Simulation summary

| formula | case | functional | remark | result |
|---|---|---|---|---|
| a-HfO2 (6.7 OH/nm²) | reaction [C6H4FN]H* + Hf(NMe2)4 → [C6H4FN]Hf(NMe2)3* + HNMe2 (Hf(NMe2)4 = tetrakis(dimethylamido)hafnium) at a full inhibitor layer of FC6H4NH2 (bound by FC6H4NH2 + OH* → C6H5NF* + H2O; 3.3 per nm²), in-plane cell area 1.19 nm² | optB88-vdW//r2SCAN+rVV10 | not checked against measurements; one patch of a glass that a learned potential made; other bonds change too | E(adsorbed products) − E(separated reactants) -0.07 eV; net reaction energy with reactants and products at infinite separation -0.03 eV |
| a-SiO2 (4.1 OH/nm²) | reaction O-H* + Al(iBu)3 → O-Al(iBu)2* + isobutane (Al(iBu)3 = triisobutylaluminium) at a full inhibitor layer of (dimethylamino)trimethylsilane (bound by SiMe3(NMe2) + H* → SiC3H9* + C2H7N; 2.8 per nm²), 1.45 nm² slab cell, gas phase at 10 Pa | transition-state theory on HSE06-D3(BJ)//r2SCAN+rVV10 | not checked against measurements; one patch of a glass that a learned potential made; the slab has a lower form; with estimated vibrations | log10 of the net rate per site in s⁻¹ at 150 °C, ignoring competing reactions -16.4; log10 of the net rate per site in s⁻¹ at 250 °C, ignoring competing reactions -14.0; log10 of the net rate per site in s⁻¹ at 350 °C, ignoring competing reactions -12.4 |
| W (110), bare | tetrakis(dimethylamido)hafnium adsorbed on a full inhibitor layer of pinacolborane (bound by HBpin → BC6H12O2* + ½ H2; 2.7 per nm²), less one molecule per cell,, in-plane cell area 1.48 nm² | r2SCAN+rVV10 | - | d(H_ads–W_surf), shortest 2.47 angstrom; height of the precursor Hf atom above the topmost heavy atom of the undisturbed layer 0.7 angstrom; net molecular charge in the adsorbed state (Bader partitioning) -0.03 e |
| Ru (0001), bare | (tert-butylimido)tris(dimethylamido)tantalum adsorbed on a full inhibitor layer of butanethiol (bound by BuSH → C4H9S* + ½ H2; 5.7 per nm²), 1.57 nm² slab cell, gas phase at 10 Pa | transition-state theory on optB88-vdW//r2SCAN+rVV10 | not checked against measurements; with estimated vibrations | log10 θeq of the intact molecule at 250 °C, neglecting reactions -7.4 |
| Cu (111), bare | reaction C3H7O* + H2 → iPrOH + H* at a full inhibitor layer of isopropanol (bound by iPrOH → C3H7O* + ½ H2; 3.4 per nm²), in-plane cell area 1.48 nm² | r2SCAN+rVV10 | this method missed its lab check on layers' densities and losses | Ea from the adsorbed state 0.53 eV; saddle-point energy relative to the isolated reactants 0.46 eV; E(adsorbed products) − E(separated reactants) -0.32 eV; net reaction energy with reactants and products at infinite separation 0.31 eV; desorption energy of the gaseous by-product 0.63 eV |
| clean (100) surface of TiN | reaction MoO2Cl2 → MoO2Cl* + Cl* at a full inhibitor layer of hexafluoroacetylacetone (enol) (bound by Hhfac → C5HO2F6* + ½ H2; 2.8 per nm²), 1.78 nm² slab cell, gas phase at 10 Pa | transition-state theory on r2SCAN+rVV10 | not checked against measurements; from a constrained structure, not a true saddle; its electronic state is in doubt; the top may be a constrained point on the way into the layer; with estimated vibrations | Arrhenius activation energy referenced to the adsorbed state at 400 °C 1.02 eV; decadic logarithm of the rate coefficient in s⁻¹ for reaction out of the adsorbed state at 400 °C 2.9; log10 of the back-reaction rate constant in s⁻¹ at 400 °C 8.0; log10 of the forward turnover frequency in s⁻¹ at 400 °C, neglecting the reverse reaction -7.4 |
| amorphous Ta2O5 with 4.7 OH per nm² | reaction O-H* + Mo(MeCp)(CO)2(NO) → O-Mo(CO)2(NO)* + MeCpH (Mo(MeCp)(CO)2(NO) = dicarbonyl(methylcyclopentadienyl)(nitrosyl)molybdenum), 1.27 nm² cell | r2SCAN+rVV10 | one patch of a glass that a learned potential made; the slab has a lower form | lower limit on the imaginary-mode wavenumber at the TS 943 cm⁻¹; zero-point correction to the activation energy measured from the separated reactants -0.13 eV |